Relaxed structures from a DFT study of the reaction Rh(hfac)(CO)2* → Rh(CO)2* + hfac* on Rh(111) precovered with 7.6 O per nm²

They can include metastable forms and reference structures, such as a clean host or a free molecule. Learned potentials proposed many of the starting structures, and made any amorphous part.

A slab (O12Rh100), relaxed in rev-vdW-DF2 with the first 50 atoms held:
112
Lattice="13.4753 0 0 -6.7377 11.67 0 0 0 25" pbc="T T F"
Rh 0 1.556 6
Rh 2.695 1.556 6
Rh 5.39 1.556 6
Rh 8.085 1.556 6
Rh 10.78 1.556 6
Rh -1.348 3.89 6
Rh 1.348 3.89 6
Rh 4.043 3.89 6
Rh 6.738 3.89 6
Rh 9.433 3.89 6
Rh -2.695 6.224 6
Rh 0 6.224 6
Rh 2.695 6.224 6
Rh 5.39 6.224 6
Rh 8.085 6.224 6
Rh -4.043 8.558 6
Rh -1.348 8.558 6
Rh 1.348 8.558 6
Rh 4.043 8.558 6
Rh 6.738 8.558 6
Rh -5.39 10.892 6
Rh -2.695 10.892 6
Rh 0 10.892 6
Rh 2.695 10.892 6
Rh 5.39 10.892 6
Rh 1.348 0.778 8.2
Rh 4.043 0.778 8.2
Rh 6.738 0.778 8.2
Rh 9.433 0.778 8.2
Rh 12.128 0.778 8.2
Rh 0 3.112 8.2
Rh 2.695 3.112 8.2
Rh 5.39 3.112 8.2
Rh 8.085 3.112 8.2
Rh 10.78 3.112 8.2
Rh -1.348 5.446 8.2
Rh 1.348 5.446 8.2
Rh 4.043 5.446 8.2
Rh 6.738 5.446 8.2
Rh 9.433 5.446 8.2
Rh -2.695 7.78 8.2
Rh 0 7.78 8.2
Rh 2.695 7.78 8.2
Rh 5.39 7.78 8.2
Rh 8.085 7.78 8.2
Rh -4.043 10.114 8.2
Rh -1.348 10.114 8.2
Rh 1.348 10.114 8.2
Rh 4.043 10.114 8.2
Rh 6.738 10.114 8.2
Rh 0.005 0.008 10.339
Rh 4.038 2.331 10.329
Rh 2.691 4.667 10.345
Rh -5.39 9.338 10.328
Rh 2.699 9.337 10.345
Rh 8.08 0.001 10.369
Rh -1.349 2.345 10.36
Rh 1.33 2.342 10.378
Rh 6.743 2.34 10.37
Rh 9.438 2.318 10.375
Rh -0.016 4.664 10.369
Rh 5.402 4.673 10.366
Rh 8.098 4.676 10.377
Rh 10.766 4.667 10.368
Rh -1.343 7.01 10.391
Rh 1.346 6.999 10.385
Rh 4.043 7 10.366
Rh 6.734 7.017 10.375
Rh 9.436 6.987 10.374
Rh -2.705 9.327 10.358
Rh 0.01 9.339 10.357
Rh 5.376 9.335 10.436
Rh -4.046 11.661 10.377
Rh -1.35 11.667 10.351
Rh 4.038 11.659 10.433
Rh 2.683 1.546 12.51
Rh 5.317 1.591 12.506
Rh 4.045 3.818 12.505
Rh -4.002 8.535 12.548
Rh 8.033 1.519 12.616
Rh 0.063 1.631 12.615
Rh 10.813 1.553 12.649
Rh 1.378 3.854 12.595
Rh 6.693 3.872 12.614
Rh 2.712 6.178 12.627
Rh 5.366 6.212 12.608
Rh -2.695 6.261 12.574
Rh -1.339 8.603 12.578
Rh 1.332 8.555 12.579
Rh -5.32 10.917 12.597
Rh -2.738 10.897 12.593
Rh -1.328 3.935 12.684
Rh 9.397 3.892 12.675
Rh 8.136 6.213 12.67
Rh 0.024 6.281 12.684
Rh 4.066 8.547 12.673
Rh 6.788 8.581 12.681
Rh -0.067 10.918 12.668
Rh 2.7 10.902 12.672
Rh 5.433 10.911 12.677
O 2.637 9.295 13.836
O 8.053 0.015 13.884
O 12.24 0.843 13.852
O 8.005 3.056 13.862
O 10.777 3.122 13.86
O 1.38 5.356 13.872
O 6.694 5.436 13.852
O -1.414 5.57 13.868
O 4.065 6.957 13.886
O 8.225 7.81 13.869
O -1.458 10.095 13.887
O 6.855 10.179 13.862
